At the r²SCAN+rVV10 level, triclinic MgGa2TeSe3 (space group P1, no. 1) (temp. 300 K) shows a 100 × F_cubic/F_harmonic at classical thermal displacements of 19, a percentage contribution of four-phonon processes to the scattering of heat-carrying phonons of 7 and a percentage of lattice thermal conductivity from wave-like tunnelling of 1.